DFT results

PBEsol run on Zr2Mo2CN (P2/m) finished: resistivity at 300 K = 26.6 μΩ cm
PBEsol run on Sc2GeTe (R-3m) finished: resistivity at 300 K = 19.6 μΩ cm
r²SCAN run on Pt3In2Cu (P-3m1), with the lattice vectors of Pt3Ag2Cu finished: resistivity at 300 K = 11.2 μΩ cm
PBEsol run on Ta2VRh (P4/mmm) finished: resistivity at 300 K = 32.0 μΩ cm
PBEsol run on Y2SiSe (R-3m), on the lattice of Sc2SiSe finished: resistivity at 300 K = 28.0 μΩ cm
r²SCAN run on Y3C (R-3c), with the lattice vectors of Y3O (remark: doubtful) finished: resistivity at 300 K = 247.1 μΩ cm
r²SCAN run on HfReSi (P-62m) finished: resistivity at 300 K = 47.1 μΩ cm
r²SCAN run on Y2Pt3RhAl2 (P3m1) finished: resistivity at 300 K = 21.1 μΩ cm
PBEsol run on PtPd3 (Cmmm) finished: resistivity at 300 K = 9.2 μΩ cm
PBEsol run on Pd3Si (C2/m) finished: resistivity at 300 K = 23.3 μΩ cm
PBEsol run on Ta3WCN3 (Pm) (remark: doubtful) finished: resistivity at 300 K = 21.4 μΩ cm
r²SCAN run on ZrTiN2 (P4/mmm) finished: resistivity at 300 K = 25.7 μΩ cm